Computed values

Task: estimate the ωB97X-D3(BJ) result for gaseous AlCl2(OtBu)⁻ (doublet, anion of: (tert-butoxo)dichloroaluminium).
Answer: Al-Cl distance (center to ligand) 2.221 Å, Al-O distance 1.738 Å, Cl-Al-Cl angle 105 degrees and Cl-Al-O angle 110 degrees

Q: What does ωB97X-D3(BJ) give for the complex of AlCl2I with AlClI2 formed when AlCl3 and AlI3 exchange ligands in the gas phase (singlet)?
A: The Al-Cl distance (bond that the reaction breaks) is 2.26 Å, the Al-Cl Mayer bond order (bond that the reaction breaks) is 0.71, the Al-I distance (bond that the reaction breaks) is 4.59 Å, the Al-I Mayer bond order (bond that the reaction breaks) is 0.00, the Al-I distance (bond that the reaction forms) is 2.43 Å and the Al-I Mayer bond order (bond that the reaction forms) is 1.28.